DFT results

compound	symmetry	theory	result
silver manganese indium selenide (AgMn2InSe4)	No. 121	r²SCAN+rVV10	In 5p PDOS per atom integrated over occupied states 1.6; Se 4p PDOS per atom integrated over occupied states 4.9; occupied Se 4p band center relative to the valence band maximum -2.56 eV
magnesium zinc telluride (MgZn3Te4)	No. 121	r²SCAN+rVV10	Zn 3d PDOS per atom integrated over occupied states 10; occupied Zn 3d band center relative to the valence band maximum -6.71 eV; Te 5s PDOS per atom integrated over occupied states 1.9; occupied Te 5s band center relative to the valence band maximum -10.87 eV; Te 5p PDOS per atom integrated over occupied states 5.1; occupied Te 5p band center relative to the valence band maximum -2.17 eV
HfRb2BrCl5	No. 107	r²SCAN+rVV10	Rb 4p PDOS per atom integrated over occupied states 6.0; occupied Rb 4p band center relative to the valence band maximum -8.92 eV; Hf 5d PDOS per atom integrated over occupied states 2.5; Br 4p PDOS per atom integrated over occupied states 5.5; occupied Br 4p band center relative to the valence band maximum -1.03 eV; Cl 3p PDOS per atom integrated over occupied states 5.5
orthorhombic tungsten(VI) oxide	No. 60	r2SCAN	W 5d PDOS per atom integrated over occupied states 3.0; occupied W 5d band center relative to the valence band maximum -4.31 eV; O 2p PDOS per atom integrated over occupied states 4.8; occupied O 2p band center relative to the valence band maximum -2.65 eV
K3VO8C	No. 8	r2SCAN	O 2p PDOS per atom integrated over occupied states 4.6; occupied O 2p band center relative to the valence band maximum -3.48 eV
La8Ti	I4/mmm	r2SCAN	La 5d PDOS per atom integrated over occupied states 2.3; centroid of the occupied La 5d PDOS (E_F = 0) -1.02 eV; La 4f PDOS per atom integrated over occupied states 0.1; centroid of the occupied La 4f PDOS (E_F = 0) -0.65 eV; Ti 3d PDOS per atom integrated over occupied states 2.6; centroid of the occupied Ti 3d PDOS (E_F = 0) -0.87 eV
NpLiNSe	No. 166	r2SCAN	Np 6d PDOS per atom integrated over occupied states 1.7; occupied Np 6d band center relative to the valence band maximum -3.19 eV; Np 5f PDOS per atom integrated over occupied states 3.8; occupied Np 5f band center relative to the valence band maximum -1.03 eV; N 2p PDOS per atom integrated over occupied states 3.8; occupied N 2p band center relative to the valence band maximum -2.88 eV
Fe6CoAl	P4/mmm	r2SCAN	Fe 3d PDOS per atom integrated over occupied states 6.8; centroid of the occupied Fe 3d PDOS (E_F = 0) -2.67 eV; Co 3d PDOS per atom integrated over occupied states 7.7; centroid of the occupied Co 3d PDOS (E_F = 0) -2.81 eV; Al 3p PDOS per atom integrated over occupied states 2.8; centroid of the occupied Al 3p PDOS (E_F = 0) -3.76 eV
barium vanadium fluoride (BaV2F8)	No. 12	r²SCAN+U	Ba 5p PDOS per atom integrated over occupied states 6.0; occupied Ba 5p band center relative to the valence band maximum -11.34 eV; V 3d PDOS per atom integrated over occupied states 2.9; occupied V 3d band center relative to the valence band maximum -2.32 eV; F 2p PDOS per atom integrated over occupied states 5.7; occupied F 2p band center relative to the valence band maximum -4.54 eV
Y2TiPt3Si4	P-4m2	r2SCAN	Y 4d PDOS per atom integrated over occupied states 2.1; centroid of the occupied Y 4d PDOS (E_F = 0) -2.84 eV; Ti 3d PDOS per atom integrated over occupied states 2.9; centroid of the occupied Ti 3d PDOS (E_F = 0) -1.76 eV; Pt 5d PDOS per atom integrated over occupied states 8.9; centroid of the occupied Pt 5d PDOS (E_F = 0) -4.58 eV
Cu-Au-Zn compound Cu3AuZn3	No. 2	r2SCAN	Cu 3d PDOS per atom integrated over occupied states 9.8; centroid of the occupied Cu 3d PDOS (E_F = 0) -3.07 eV; Au 5d PDOS per atom integrated over occupied states 9.8; centroid of the occupied Au 5d PDOS (E_F = 0) -5.49 eV; Zn 3d PDOS per atom integrated over occupied states 10; centroid of the occupied Zn 3d PDOS (E_F = 0) -7.86 eV
CeSe2S	No. 11	r²SCAN+rVV10	Ce 5d PDOS per atom integrated over occupied states 2.2; Ce 4f PDOS per atom integrated over occupied states 1.0; occupied Ce 4f band center relative to the valence band maximum -0.91 eV; Se 4p PDOS per atom integrated over occupied states 4.1; occupied Se 4p band center relative to the valence band maximum -2.17 eV; S 3p PDOS per atom integrated over occupied states 4.5
Ag3PTe4	No. 31	r²SCAN+rVV10	Ag 4d PDOS per atom integrated over occupied states 9.9; occupied Ag 4d band center relative to the valence band maximum -4.30 eV; P 3p PDOS per atom integrated over occupied states 3.2; occupied P 3p band center relative to the valence band maximum -5.80 eV; Te 5s PDOS per atom integrated over occupied states 1.8; occupied Te 5s band center relative to the valence band maximum -11.47 eV
Ba-Rh-Sn compound BaRh2Sn2	No. 139	r2SCAN	Sn 5p PDOS per atom integrated over occupied states 2.9; centroid of the occupied Sn 5p PDOS (E_F = 0) -2.93 eV